DFT results

Within GW (G0W0 from PBEsol), cubic perovskite calcium zirconate is found to have a computed smallest direct gap of 5.401 eV.
LiBiO3 (lithium bismuthate) (space group R3c, no. 161) was studied in GW (G0W0 from PBE), where its computed smallest direct gap equals 1.760 eV. Experiment gives LiBiO3 (Pccn) a band gap of 1.63 eV.